Calculated properties

a SiH2Cl2 adsorbate on Si-terminated Mo3Si(110) bearing 17.7 Mo atoms nm⁻² (in-plane cell area 1.35 nm²) was studied in rev-vdW-DF2 (remark: an adsorbed state may be short-lived; it may split as it lands), where its net Bader charge on the adsorbate equals -0.18 e, its work function change on adsorption equals -0.64 eV and its highest harmonic wavenumber of the adsorbate equals 2173 cm-1.
Within rev-vdW-DF2, SiH3N(CH3)2 adsorbed on Si-terminated IrSi(011) (axes b < a < c) precovered with 5.1 F per nm² (1.57 nm² cell) (remark: it may split as it lands) is found to have a net Bader charge on the adsorbate of 0.49 e, a work function change on adsorption of -1.20 eV and a highest harmonic wavenumber of the adsorbate of 3065 cm-1.
NH2 adsorbed on Ru(0001) with a precoverage of 5.9 C2H5 nm⁻² (in-plane cell area 1.02 nm²) was studied in rev-vdW-DF2, where its net Bader charge on the adsorbate equals -0.37 e, its work function change on adsorption equals 0.11 eV and its highest harmonic wavenumber of the adsorbate equals 3399 cm-1.
Within rev-vdW-DF2, BH3 adsorbed on the (111) surface of Rh precovered with 2.5 Me-amd per nm² (1.57 nm² cell, Me-amd: N,N'-dimethylacetamidinate) is found to have a net Bader charge on the adsorbate of -0.16 e, a work function change on adsorption of 0.01 eV and a highest harmonic wavenumber of the adsorbate of 1969 cm-1.
Within rev-vdW-DF2, adsorbed SiH3SiH2 on the silicon-terminated (111) surface of C54-phase TiSi2 already bearing 5.9 iodine adatoms per square nanometer (in-plane cell area 1.36 nm²) (remark: the layer rearranges into a higher form than its reference, and a lower one may exist; the layer has a lower arrangement that the search missed) is found to have a net Bader charge on the adsorbate of 0.11 e, a work function change on adsorption of 0.02 eV and a highest harmonic wavenumber of the adsorbate of 2200 cm-1.
Within r²SCAN+rVV10, H2 adsorbed on hydroxylated m-HfO2(001), 7.6 bridging OH nm⁻² (molecularly adsorbed at 0.95 per nm²) is found to have a net Bader charge on the adsorbate of 0.00 e and a vacuum level shift on adsorption of -0.05 eV.
WOCl3 adsorbed on Si-terminated tetragonal WSi2(112) precovered with 12.1 O per nm² (1.24 nm² cell) was studied in rev-vdW-DF2 (remark: the surface itself rearranges; the layer rearranges into a higher form than its reference, and a lower one may exist; an adsorbed state may be short-lived; may include a further rebuilding of the surface), where its net Bader charge on the adsorbate equals -2.29 e, its work function change on adsorption equals 0.21 eV and its highest harmonic wavenumber of the adsorbate equals 632 cm-1.
CH3CHOH adsorbed on Ir(111) precovered with 2.9 PF3 per nm² (1.03 nm² cell) was studied in rev-vdW-DF2, where its net Bader charge on the adsorbate equals -0.02 e, its work function change on adsorption equals -0.44 eV and its highest harmonic wavenumber of the adsorbate equals 3518 cm-1.
Within rev-vdW-DF2, SiH4 on the Co/Si-terminated (100) surface of CoSi at an initial CH2CHCH2 coverage of 3.4 nm⁻² (in-plane cell area 1.17 nm²) (remark: the layer rearranges into a higher form than its reference, and a lower one may exist; it may split as it lands) is found to have a net Bader charge on the adsorbate of -0.12 e, a work function change on adsorption of 0.17 eV and a highest harmonic wavenumber of the adsorbate of 2108 cm-1.
Within rev-vdW-DF2, OH adsorbed on Mo(110) with a precoverage of 2.9 (CH3)3CN nm⁻² (in-plane cell area 1.75 nm²) is found to have a net Bader charge on the adsorbate of -0.64 e, a work function change on adsorption of -0.11 eV and a highest harmonic wavenumber of the adsorbate of 3601 cm-1.
Within r²SCAN+rVV10, acetic acid adsorbed on bare Ni(100) (coverage 1.04 per nm², intact) is found to have a net Bader charge on the adsorbate of -0.61 e, a work function change on adsorption of -0.59 eV and a magnitude of the adsorbate's Hirshfeld spin moment of 0.05 μB.
CHF3 adsorbed on bare wurtzite-phase ZnO(10-10) (molecularly adsorbed at 0.75 per nm²) was studied in r²SCAN+rVV10, where its net Bader charge on the adsorbate equals -0.02 e and its vacuum level shift on adsorption equals -0.04 eV.
Al(Me-amd)I adsorbed on Al/Cu-terminated θ-CuAl2(101) (Me-amd: N,N'-dimethylacetamidinate) was studied in rev-vdW-DF2, where its net Bader charge on the adsorbate equals 0.30 e, its work function change on adsorption (one adsorbate per 1.41 nm²) equals -0.73 eV and its highest harmonic wavenumber of the adsorbate equals 3047 cm-1.
Within r²SCAN+rVV10, RuCp2 adsorbed on bare Si(111), with adatoms and rest atoms (2×2) (molecularly adsorbed at 0.65 per nm²) (remark: partly dissociated, with a bond stretched by over 18%; some Bader basins are ill defined) is found to have a net Bader charge on the adsorbate of -1.00 e.
a SiH2Cl2 adsorbate on Si-terminated CoSi2(111) bearing 9.0 Cl atoms nm⁻² (in-plane cell area 1.12 nm²) was studied in rev-vdW-DF2 (remark: the surface itself rearranges; may include a further rebuilding of the surface), where its net Bader charge on the adsorbate equals 0.01 e, its work function change on adsorption equals -0.15 eV and its highest harmonic wavenumber of the adsorbate equals 2215 cm-1.
AlMe2(OiPr) adsorbed on θ-TaN(0001), with a full layer of NH in the places of the next N (molecularly adsorbed at 1.12 per nm²) was studied in r²SCAN+rVV10 (remark: an idealized termination), where its net Bader charge on the adsorbate equals 0.04 e and its work function change on adsorption equals 1.20 eV.
atomic Cl adsorbed on Ni-terminated δ-Ni2Si(100) (axes b < a < c) precovered with 22.9 Ni per nm² (in-plane cell area 1.05 nm²) was studied in rev-vdW-DF2, where its net Bader charge on the adsorbate equals -0.47 e, its work function change on adsorption equals 0.26 eV and its highest harmonic wavenumber of the adsorbate equals 266 cm-1.
CH2CC adsorbed on Al/Ru-terminated RuAl(110) was studied in rev-vdW-DF2, where its net Bader charge on the adsorbate equals -1.20 e, its work function change on adsorption (one adsorbate per 1.01 nm²) equals -0.18 eV and its highest harmonic wavenumber of the adsorbate equals 3077 cm-1.
SiHCl3 adsorbed on Ru/Si-terminated CsCl-type RuSi(110) precovered with 7.2 Cl per nm² (0.97 nm² cell) was studied in rev-vdW-DF2, where its net Bader charge on the adsorbate equals 0.01 e, its work function change on adsorption equals -0.33 eV and its highest harmonic wavenumber of the adsorbate equals 2236 cm-1.
Within r²SCAN+rVV10, Si2Cl6 on the bare aluminum (111) surface (molecularly adsorbed at 0.91 per nm²) (remark: partly dissociated, with a bond stretched by over 18%; at best metastable, as a reacted form is lower in r2SCAN+rVV10; some Bader basins are ill defined) is found to have a net Bader charge on the adsorbate of -1.71 e.
SiMe3(NMe2) adsorbed on β-Si3N4(0001) with 6.0 Cl and 6.0 NH per nm² (coverage 0.67 per nm², intact) was studied in r²SCAN+rVV10, where its net Bader charge on the adsorbate equals 0.01 e and its vacuum level shift on adsorption equals -0.08 eV.
Within r²SCAN+rVV10, Hf(NMe2)4 adsorbed on AlN(10-10), with one NH2 on each top Al and one H on each top N (molecularly adsorbed at 1.08 per nm²) is found to have a net Bader charge on the adsorbate of -0.02 e and a vacuum level shift on adsorption of 0.69 eV.
Within rev-vdW-DF2, Al(C2H5)3 adsorbed on Al/Rh-terminated RhAl(110) precovered with 5.9 Cl per nm² (1.01 nm² cell) (remark: the layer rearranges into a higher form than its reference, and a lower one may exist; it may split as it lands) is found to have a net Bader charge on the adsorbate of 0.48 e, a work function change on adsorption of -0.68 eV and a highest harmonic wavenumber of the adsorbate of 3048 cm-1.
Within rev-vdW-DF2, CCHCO(ads) on Pt(111) is found to have a net Bader charge on the adsorbate of -0.23 e, a work function change on adsorption (one adsorbate per 1.29 nm²) of -0.07 eV and a highest harmonic wavenumber of the adsorbate of 3045 cm-1.